[ωB97X-D3(BJ)] oxidative addition reaction Pt(CH₃)₂(CO)₂ + CH₃OH → PtH(CH₃O)(CH₃)₂(CO)₂ in the gas phase (remark: the path may end in a higher isomer of the product): Hirshfeld charge on the Pt in the product = 0.46 e
[ωB97X-D3(BJ)] oxidative addition reaction PtCl₂(CO)₂ + GeH₄ → PtH(GeH₃)Cl₂(CO)₂ in the gas phase: Hirshfeld charge on the Pt in the product = 0.34 e